1. organosilicate glass (SiCOH) with one methyl group to each Si (modelled as Si22C22O33H66), reaction Si-O + H2S → Si-SH + H-O of one molecule with one Si-O bond, lowest found in a search over such bonds: r2SCAN+rVV10 (remark: this method missed its lab check on reaction energies; the glass is a bond-switching model) E(product) − E(empty glass) − E(free molecule) 0.05 eV
2. B-doped silica glass with B/Si = 4/15 (simulated as Si30B8O72), reaction Si-O + HCl → Si-Cl + H-O of one molecule with one Si-O bond, for a single site chosen for its low-energy transition state, bond length 1.62 Å, the Si under attack bound to 4 O and the departing O to 1 B and 1 Si at 136° to that bond: r2SCAN on r2SCAN+rVV10 geometries (remark: the same calculation in r2SCAN+rVV10 missed its lab check on reaction energies; the glass is a bond-switching model) E(product) − E(empty glass) − E(free molecule) 0.30 eV
3. bare cubic TaN(100), distorted, etch step HBr(g) → Br (on 1 Ta) + H (on 1 N) (HBr splitting its H-Br bond, starting over Ta and N), surface unit cell of 1.54 nm²: rev-vdW-DF2//r2SCAN+rVV10 (remark: not checked against measurements; its electronic state is in doubt; the ideal slab's distortion is peculiar to this cell) ΔE_rxn (separated reactants → product) -2.11 eV
4. *N2O → *N2 + *O on Rh(111) predosed with oxygen to 9.9 atoms nm⁻², 1.01 nm² surface supercell: RPBE//rev-vdW-DF2 (remark: not checked against measurements; the layer rearranges into a higher form than its reference, and a lower one may exist; the search may have missed a lower arrangement of the layer) surface reaction energy ΔE, each adsorbate in its own cell -0.85 eV
5. elementary step Si3H8* + Cl* → SiH3SiH2SiH2* + HCl* on Si/Ti-terminated Ti5Si3(0001): rev-vdW-DF2 (remark: not checked against measurements; the program warned about an electronic state; an adsorbate has partly split) surface reaction energy ΔE, each adsorbate in its own cell 1.73 eV
6. the reaction Ti(N(CH3)2)2Cl2* → Ti(N(CH3)2)2Cl* + Cl* on Al-terminated Al3Ti(110) precovered with 8.6 C per nm², 1.4 nm² cell: r2SCAN+rVV10//rev-vdW-DF2 (remark: this method puts whole depositions too far uphill; the surface itself rearranges; the layer rearranges into a lower form than its reference; it may split as it lands; the layer rearranges into a higher form than its reference, and a lower one may exist; an adsorbed state may be short-lived; the layer has a lower arrangement that the search missed; may include a further rebuilding of the surface) surface reaction energy ΔE, each adsorbate in its own cell -1.12 eV
7. hydroxylated wurtzite ZnO(10-10) with 3.0 terminal OH, 3.0 bridging OH and 3.0 H2O per nm², reaction O-H* + SiH(NMe2)3 → O-SiH(NMe2)2* + HNMe2 (first ligand exchange), surface cell area 1.34 nm²: RPBE//r2SCAN+rVV10 (remark: not checked against measurements; the by-product is still bonded) ΔE_rxn from the separated reactants to the adsorbed products, prior to desorption 1.56 eV, energy needed to release the adsorbed product into the gas phase -1.33 eV
8. the reaction Al(N(CH3)2)(CH3)2* → Al(N(CH3)2)(CH3)* + CH3* on Al-terminated D023-ZrAl3(110): r2SCAN+rVV10//rev-vdW-DF2 (remark: this method puts whole depositions too far uphill) surface reaction energy ΔE, each adsorbate in its own cell 0.02 eV
9. surface step SiF2N(CH3)2* → N(CH3)2* + SiF2* on silicon/titanium-terminated C54-TiSi2(131), cell axes a < b < c: rev-vdW-DF2 (remark: not checked against measurements) surface reaction energy ΔE, each adsorbate in its own cell 0.27 eV
10. amorphous LaAlO3, reaction Al-O + NH3 → Al-NH2 + H-O of one molecule with one Al-O bond, at one 1.78 Å bond picked for a low transition state and for a low product, with the attacked Al bonded to 4 O, and the leaving O to 3 Al and 1 La at angles of 91°, 92° and 175° to the bond: rev-vdW-DF2 on r2SCAN+rVV10 geometries (remark: the same calculation in r2SCAN+rVV10 missed its lab check on reaction energies; a learned potential made the glass; other bonds change too; the search is unsure in glasses with a metal) E(product) − E(empty glass) − E(free molecule) 0.15 eV
11. elementary step *SiH3F → *SiH3 + *F on the Ni/Si-terminated (010) facet of NiSi in the cell setting with b < a < c: optB88-vdW//rev-vdW-DF2 (remark: not checked against measurements; a pose with a barely broken bond is lower) surface reaction energy ΔE, each adsorbate in its own cell -0.50 eV
12. unpassivated, adsorbate-free Si(001) surface, 2×1, reaction C (second layer) + Si (top layer) → C (top layer) + Si (second layer) (direct exchange between the top two layers; the two bonded atoms swap places directly, with no adatom or vacancy to help), surface cell area 2.36 nm²: rev-vdW-DF2//r2SCAN+rVV10 (remark: not checked against measurements; a bare dimer is flat rather than buckled in some state; the reference surface relaxed to a lower form) reaction energy, E(products) − E(reactants) -0.34 eV, energy of reaction to the product, lowest-energy site found -0.44 eV
13. α-cristobalite SiO2(101) with 4.9 single silanols per nm², reaction O-GeCl3* + Sb(SiMe3)3 → O-GeCl2(Sb(SiMe3)2)* + SiMe3Cl (ligand swap with a co-reactant; following O-H* + GeCl4 → O-GeCl3* + HCl; the grafted Ge is bonded to one O of the surface), 1.63 nm² cell: rev-vdW-DF2//r2SCAN+rVV10 (remark: not checked against measurements) E_rxn (separated products vs. separated reactants) -1.35 eV, energy change from the separated reactants to the separated products, at the energetically preferred site found -1.64 eV, ΔE_rxn from the separated reactants to the adsorbed products, prior to desorption -1.95 eV, energy needed to release the adsorbed product into the gas phase 0.60 eV
14. InAs (110) surface, no adsorbates, etch step (*AsF)(*F)2InF → the surface without it + InF3(g) (InF3 leaving; once the site has reacted with 3 F2), surface unit cell of 1.57 nm²: ωB97M-V//r2SCAN+rVV10 (remark: not checked against measurements; it's only for a move to another site) surface reaction energy before product desorption 0.00 eV
15. the reaction SiClI2* → SiClI* + I* on Si-terminated Mo5Si3(110): optB88-vdW//rev-vdW-DF2 (remark: not checked against measurements) surface reaction energy ΔE, each adsorbate in its own cell -1.03 eV
16. the reaction Hf(CpH)(NH2)Cl2* → Hf(CpH)Cl2* + NH2* on Hf/N-terminated HfN(100): optB88-vdW//rev-vdW-DF2 (remark: this method puts whole depositions too far uphill) surface reaction energy ΔE, each adsorbate in its own cell 0.53 eV